When a-Fe$_{48}$Co$_{22}$Si$_{19}$B$_{11}$ (at.%) is calculated with r2SCAN (remark: a learned potential made the glass), the constant-volume specific heat (harmonic approximation, 500 K) is 0.512 J g⁻¹ K⁻¹ and the constant-volume specific heat (harmonic approximation, 600 K) is 0.520 J g⁻¹ K⁻¹.